## interstitial C near the interface of nitrided SiO2 on the polar faces of 4H-SiC, 0.6 Å into the amorphous SiO2 from interface 2, the C face, (000-1), of 4H-SiC against nitrided SiO2, bonded to 2 C at charge +2, bonded to 1 C + 3 Si at charge -2
HSE06 results
remark: one site in one model; shallow levels aren't counted; includes a wider rearrangement of the stack; its rebonding leaves an atom further out short of a bond; the defect moves or rebonds away from this site
stable charge with the Fermi level at the VBM of 4H-SiC: 1 e
stable charge with the Fermi level at the CBM of 4H-SiC: 0.00 e